tetragonal Ti-Ta-Cu compound TiTaCu (100) (space group P4/nmm, #129), 6.4-Å-thick slab by HSEsol → theoretical band gap 0.00 eV
TaCl3Br (space group C2/m) by LDA (remark: doubtful: it relaxed to a cell whose proportions differ from the given one's by over 8%) → theoretical band gap 0.92 eV
tetragonal zinc orthosilicate (space group I-42m, #121) by HSE06 → theoretical band gap 4.54 eV [lab value: Zn2SiO4 (willemite, R-3): band gap 5.4 eV]
YAgSn, (10-10) film, about 8 Å thick, with Au for the outermost Ag by vdW-DF-C09 → theoretical band gap 0.00 eV
rhombohedral copper nickel germanide Cu2Ni3Ge2 (0001) (space group R-3m, #166), 12.3-Å-thick slab by HSE12s → theoretical band gap 0.00 eV
monoclinic dialuminum triselenide (space group Cm, #8) by PBE0-1/3 → theoretical band gap 3.71 eV [lab value: Al2Se3 (α): band gap 3.1 eV]
calcium tungsten nitride Ca3W2N6, (101) thin film, approximately 8 Å thick, indexed in the ordered unit cell, with As on the outermost N sites by HISS → theoretical band gap 1.43 eV
TaNiP (space group Pnma), (010) surface, 3.6 Å film by HSE06 → theoretical band gap 0.00 eV
monoclinic barium gallium silicide Ba3Ga2Si4 (space group C2/m, #12) by r2SCAN → theoretical band gap 0.00 eV
ScSbTe (space group I4/mmm) by WC → theoretical band gap 0.00 eV
tetragonal Zr-Fe-Cu compound Zr3Fe2Cu (101) (space group P4/mmm, #123), 8.9-Å-thick slab by HSE06 → theoretical band gap 0.00 eV
D023 MgAg3 (100) (space group I4/mmm, #139), 6.1-Å-thick slab by HSE06 → theoretical band gap 0.00 eV
ZrWO4 (space group I41/amd), (110) surface, 7.0 Å film by MS0 → theoretical band gap 0.00 eV
orthorhombic Ba2HgAsBi (110) (space group Cmc2_1, #36), 9.2-Å-thick slab by r2SCAN → theoretical band gap 0.76 eV
orthorhombic tin mercury selenide SnHg3Se4 (110) (space group Pmn2_1, #31), 11.4-Å-thick slab by HISS+SOC → theoretical band gap 1.68 eV
tetragonal KAg2SbSe4 (100) (space group I-42m, #121), 10.5-Å-thick slab by HSE06 (remark: doubtful: the cells may differ in a second way, such as a distortion that only some of them made, so their differences needn't come from the stated change) → theoretical band gap 1.67 eV
tetragonal W-Pt compound WPt8 (space group I4/mmm, #139) by PBEsol → theoretical band gap 0.00 eV
monoclinic Hf-Nb-Sn compound HfNb2Sn (100) (space group P2_1/m, #11), 12.7-Å-thick slab by PBEsol → theoretical band gap 0.00 eV
PuRh3 (space group Pm-3m), (111) surface, 6.8 Å film by HISS → theoretical band gap 0.00 eV [lab value: bulk PuRh3 (AuCu3 type, Pm-3m): band gap 0 eV (metallic, no gap)]
Ta2W5 (space group R-3m), (0001) surface, 6.4 Å film by PBEsol → theoretical band gap 0.00 eV
cubic Ir-Rh-Zn-Ga compound IrRhZnGa (110) (space group F-43m, #216), 4.2-Å-thick slab by r2SCAN+SOC → theoretical band gap 0.00 eV
strontium yttrium copper oxide Sr2YCu3O6, (101) thin film, approximately 11 Å thick, indexed in the ordered unit cell, with Zn on the outermost Cu sites by HSE12 → theoretical band gap 0.00 eV
rhombohedral cadmium gallium bismuth sulfide CdGa4Bi4S (010) (space group R3m, #160), 4.4-Å-thick slab by HSE06 → theoretical band gap 1.41 eV
L12 Fe3Ga (311), 5.4-Å-thick slab by r2SCAN+rVV10 → theoretical band gap 0.00 eV